Computed values

HSE06 on r2SCAN geometries gives an O atom (bonded to 3 In and 1 Ga; to 2 In and 1 Ga without the defect; 2.51 Å from the defect) at an O vacancy holding one H (charge -1; as H on metal; the missing O was bonded to 2 In and 1 Ga; nearest metals Ga at 1.9 Å, In at 2.0 Å, In at 2.2 Å, Zn at 3.3 Å and Zn at 3.4 Å) in amorphous InGaZnO4 of low density (4.75 g/cm³) (remark: such values missed their lab check; a learned potential made the glass; the structure isn't a minimum in HSE06; metals trap two of the electrons, and in HSE06 such forms are almost never as stable as charge +1) a ¹⁷O quadrupole coupling constant (C_Q) of 3.35 MHz.